First-principles data

With ωB97M-V//r2SCAN+rVV10, we obtain for EtSH adsorbed on fluorinated β-Ga2O3(010), with 2.9 terminal F and 8.7 bridging F per nm² (coverage 0.73 × 10¹⁴ cm⁻², molecular state) (remark: not checked against measurements; the surface is metastable, as it has a lower form; a bond of the surface opens) an Ead (negative values indicate attraction to the surface) of -1.60 eV.